Calculated properties

methylated amorphous SiO2 (a model of SiOCH), with 2.8 Si-CH3 and 1.4 OH per nm², reaction [C8H17O3P]H* + Ru(EtCp)2 → [C8H17O3P]Ru(EtCp)* + EtCpH (Ru(EtCp)2 = bis(ethylcyclopentadienyl)ruthenium) at a full inhibitor layer of octylphosphonic acid (bound by OctPO3H2 + OH* → PC8H18O3* + H2O; 0.7 per nm²), 1.45 nm² cell, gas at 10 Pa by transition-state theory on rev-vdW-DF2//r2SCAN+rVV10 (remark: not checked against measurements; an unconfirmed saddle; one patch of a glass that a learned potential made; the slab may have a lower form; with estimated vibrations) -> Arrhenius activation energy for reaction from the adsorbed state (250 °C) 1.88 eV, log10 of the rate constant from the adsorbed state in s⁻¹ at 250 °C -4.9, log10 of the back-reaction rate constant in s⁻¹ at 250 °C 5.4, log10 of the forward turnover frequency in s⁻¹ at 250 °C, neglecting the reverse reaction -12.2